We ran scalar-relativistic MP2 on the Sn + W system (two neutral atoms in free space) (lowest potential curve found, separated-atom asymptote set to zero) (remark: not checked against measurements; lacks spin-orbit coupling, which matters here) and found that its interaction energy (1.8 Å apart) is 8.023 eV, its interaction energy (2 Å apart) is 2.170 eV, its interaction energy (2.2 Å apart) is -1.155 eV and its interaction energy (2.4 Å apart) is -1.643 eV.
When the Li + Sb system (two neutral atoms in free space) (lowest potential curve found, separated-atom asymptote set to zero) is calculated with scalar-relativistic PBE0 (remark: not checked against measurements), the interaction energy (1.4 Å apart) is 8.117 eV, the interaction energy (1.5 Å apart) is 5.871 eV, the interaction energy (1.6 Å apart) is 3.992 eV, the interaction energy (1.8 Å apart) is 1.383 eV, the interaction energy (2 Å apart) is -0.134 eV and the interaction energy (2.2 Å apart) is -1.054 eV.
When an isolated pair of neutral H and Sc atoms (lowest electronic state found, relative to the separate atoms) is calculated with scalar-relativistic LDA (remark: not checked against measurements), the interaction energy (0.6 Å apart) is 39.13 eV, the interaction energy (0.7 Å apart) is 23.03 eV, the interaction energy (0.8 Å apart) is 13.81 eV, the interaction energy (0.9 Å apart) is 8.109 eV, the interaction energy (1 Å apart) is 4.365 eV and the interaction energy (1.1 Å apart) is 1.810 eV.
We ran scalar-relativistic Hartree-Fock on the Zr + Xe system (two neutral atoms in free space) (lowest potential curve found, separated-atom asymptote set to zero) (remark: not checked against measurements) and found that its interaction energy (0.35 Å apart) is 8402.0 eV, its interaction energy (0.4 Å apart) is 5770.0 eV, its interaction energy (0.45 Å apart) is 4147.5 eV, its interaction energy (0.5 Å apart) is 3090.1 eV, its interaction energy (0.6 Å apart) is 1796.1 eV and its interaction energy (0.7 Å apart) is 1057.0 eV.